Simulation summary

* tetragonal HfTi₂Rh [P4/mmm, no. 123]: r2SCAN energy width ΔE of the hyperbolic window 0.00 eV, mean interband ε″ (800–2500 nm) 46
* YZn9In2 [R-3m]: r2SCAN energy width ΔE of the hyperbolic window 0.00 eV, mean interband ε″ (800–2500 nm) 84